| compound | symmetry | system | functional | remark | result |
|---|---|---|---|---|---|
| NaCl-type gallium monotelluride | - | - | DFT (PBEsol) | doubtful | DOS within ~0.4 eV of EF 0.453 states/eV per atom |
| Sr2Ca4La | P3m1 | (11-20) surface, 5.8 Å film | DFT (PBEsol) | - | calculated E_gap 0.0 eV |
| Au13Cu2 | P-1 | Zn substituting for Au (site 6 of 7), 1 in 26 | HISS | - | DOS within ~0.4 eV of EF 0.208 states/eV per atom |
| LaO₆SbZr | P312, trigonal | - | HSE06 hybrid DFT | - | calculated Eg (direct) 5.146 eV |
| Ge₅Sn | C222₁, orthorhombic | nitrogen replacing germanium (site 2 of 4), 1 out of 20 | r2SCAN meta-GGA | - | substitutional energy 2.4 eV |
| BeCdSSe | P3m1 | - | PET-OMAD-S (machine-learned potential) | without LO-TO splitting | top zone-centre optical mode 516 cm-1 |
| PtRh₅(110) | P4/mmm, tetragonal | 7.6 Å slab | DFT (PBEsol) | - | calculated E_gap 0.0 eV |
| Ag₂La₅Zn | I4/mcm, tetragonal | neutral antisite lanthanum on the silver sublattice, vs. pure elements, 32 atoms/cell | AM05 | doubtful: it includes the strain energy of another functional's geometry | E_form 0.5 eV |
| NbTa₁₀ | - | (001) film, ~7 Å thick ({510} of the parent cubic lattice), outermost Ta replaced by V | vdW-DF3-opt1 | - | WF 4.0 eV |
| AgGaO₄Zn₂(100) | I4̄2m, tetragonal | 7.2 Å slab | HSE06 hybrid DFT | - | calculated E_gap 2.1 eV |
| ordered In₀.₂₅Al₀.₇₅P₀.₅Sb₀.₅ | Cm, monoclinic | - | r2SCAN meta-GGA | - | polycrystalline shear wave velocity 3.013 km/s; elastic-constant Debye temperature TD 336.5 K |
| Ni₃Sb₂Sn₂(010) | Cm, monoclinic | 8.1 Å slab | r2SCAN meta-GGA | - | average nearest-neighbour interatomic distance 2.526 angstrom; extent of the slab's atomic coordinates along the surface normal 6.332 angstrom; closest atom–atom distance 2.474 angstrom |